Calculated properties

Q: What does PBEsol+DMFT give for Mn3N [P-6m2]?
A: The calculated band gap is 0.00 eV.

Task: estimate the TASK result for CH4N2Se [P21212].
Answer: calculated band gap 3.66 eV

Q: What does PBEsol give for W2Mo3 [C2/m] (on the lattice of Nb2Mo3)?
A: The calculated band gap is 0.00 eV.

Q: What does PBEsol give for Fe3Co3Pd2 [P4mm] (under an applied pressure of 9 GPa)?
A: The calculated band gap is 0.00 eV.